First-principles data

Ti2CrIr2CuGa2 (P-4m2) (+1.5% uniaxial strain along [100]) was studied in MS-PBEl, where its magnetization M equals 0.20 μB per atom.
Co3Pt2Pd2Ni (P-4m2, #115) was studied in revTPSS, where its magnetization M equals 1.03 μB per atom.
Within DFT-HSE06, Co2FeSi (Fm-3m) is found to have a magnetization M of 1.50 μB per atom. In the lab, it shows a saturation moment per atom of 1.5 μB (L2_1 Heusler).
TaV2MoO6 (R3, #146) ((0001)-plane biaxial strain: +1.6%) was studied in DFT (LDA) (remark: doubtful: the cells may differ in a second way, such as a distortion that only some of them made, so their differences needn't come from the stated change), where its magnetization M equals 0.31 μB per atom.
Within DFT-HSE06, WCo4 (I4/m) is found to have a magnetization M of 1.13 μB per atom.
Within vdW-DF-cx, MnNi6Cu (P4/mmm, #123) is found to have a magnetization M of 0.76 μB per atom.
Within SCAN, Ti2AgAl3 (P63/mmc, #194) is found to have a magnetization M of 0.31 μB per atom.
Ba2Mn2O5 (P4/mmm, #123) was studied in WC (remark: not the ground state), where its magnetization M equals 0.85 μB per atom.
Within DFT-PBEsol, Fe2Pt5Zn (I4/mmm, #139) (spins antiparallel between neighbouring (100) planes) is found to have a magnetization M of 0.00 μB per atom.
CrWN2 (Cm) (-0.75% biaxial strain in the (001) plane) was studied in DFT-HSE06, where its magnetization M equals 0.00 μB per atom.
Within PBEsol+SOC, MgCr5O8 (F-43m, #216) is found to have a magnetization M of 1.14 μB per atom.
Gd2NiZn3 (Pmm2, #25) (uniaxial ε_[010] = +1.5%, ε_⊥ = 0) was studied in DFT-r2SCAN, where its magnetization M equals 2.47 μB per atom.
MnFe2Ni8 (C2/m, #12) (+3.6% strain applied along the [100] axis) was studied in DFT-r2SCAN, where its magnetization M equals 1.34 μB per atom.
Within DFT-r2SCAN, CuIn4AlO8 (F-43m, #216) is found to have a magnetization M of 0.01 μB per atom.
Within DFT-PBEsol, UAuCu4 (F-43m, #216) (uniaxial ε_[001] = +2.4%, ε_⊥ = 0) (remark: not the ground state; doubtful: a reported test of magnetic order or of stability may not show what is said of it) is found to have a magnetization M of 0.22 μB per atom.
BaMnOsO6 (P-31c, #163) was studied in DFT-PBEsol, where its magnetization M equals 0.33 μB per atom.
Within DFT-PBEsol, Li2GaMnSe4 (P2/m) (spins alternating (010) planes) is found to have a magnetization M of 0.00 μB per atom.
Within PBEsol+SOC, Fe5Pt4Ni (P4/mmm, #123) is found to have a magnetization M of 1.62 μB per atom.
Within WC, Co2CrGaO6 (R3, #146) ((0001)-plane biaxial strain: +1.6%) is found to have a magnetization M of 0.30 μB per atom.
Within DFT-HSE06, Fe5Co2Ni5 (C2/m) (+1.12% shear strain between [010] and [001]) is found to have a magnetization M of 1.88 μB per atom.
CoPtNiGa (P4/nmm, #129) was studied in mBEEF, where its magnetization M equals 0.56 μB per atom.
Rb2NaFeH6 (P-3m1, #164) was studied in DFT-r2SCAN, where its magnetization M equals 0.10 μB per atom.
Within DFT-r2SCAN, NiB2O4 (C2/c, #15) (up-up-down-down spin configuration) is found to have a magnetization M of 0.00 μB per atom.
Within MS-B86bl, PdCo4Ag (F-43m, #216) is found to have a magnetization M of 1.29 μB per atom.
Within AM05, CoCu (Pm-3m, #221) is found to have a magnetization M of 0.73 μB per atom.
SrCuO2 (Cmcm) (-1% uniaxial strain along [010]) was studied in DFT-r2SCAN, where its magnetization M equals 0.25 μB per atom.
Mn2FePtNi2 (P4mm) was studied in DFT (LDA), where its magnetization M equals 1.90 μB per atom.
Ti2W3O12 (Pbcn) was studied in DFT-HSE06, where its magnetization M equals 0.12 μB per atom.
Within DFT-r2SCAN, Sr3NiN2O (P4/mmm) (on the lattice of Ba3NiN2O) is found to have a magnetization M of 0.29 μB per atom.
Ti5CrN6 (C2/m) was studied in DFT-PBEsol (remark: not the ground state), where its magnetization M equals 0.16 μB per atom.
SnCu3O4 (Pc) was studied in optPBE-vdW, where its magnetization M equals 0.13 μB per atom.
C8H32B6CrO2 (P21/c, #14) (6 GPa) was studied in r²SCAN+SOC (remark: not the ground state; doubtful: the run may have ended in a false, metastable or unconverged electronic or spin state), where its magnetization M equals 0.04 μB per atom.